First-principles data

At the r²SCAN-D4/SMD//B3LYP-D4 level, the aqueous cleavage of the Si-Si bond of Si(OH)-Si under the dimer of a nine-atom cage cut from Si(100) and capped with H (a cluster model of silicon) by OH⁻ (3 further explicit waters, etchant at 1 mol/L, associative path) (remark: this method missed its lab check) shows a relative free energy of the product complex (PC) at 25 °C, with the sum of the isolated reactants set to zero of -96.6 kJ mol⁻¹. According to LC-ωPBE-D3(BJ)/SMD//B3LYP-D4, the aqueous cleavage of the Si-N bond of Si(NH2)3-NHSiH3 (a cluster model of silicon nitride) by H2F3⁻ (3 further explicit waters, etchant at 1 mol/L, associative path) (remark: this method missed its lab check) has a relative free energy of the product complex (PC) at 25 °C, with the sum of the isolated reactants set to zero of -66.7 kJ mol⁻¹.